Calculated properties

crystal  case  theory  remark  shortest bond from adsorbate H to surface Al [Å]
atomic H adsorbed on Al-terminated θ-CuAl2(001) precovered with 10.9 F per nm²  1.46 nm² cell  rev-vdW-DF2  the surface itself rearranges; the layer has a lower arrangement that the search missed; the search may have missed a lower arrangement of the layer; may include a further rebuilding of the surface  1.69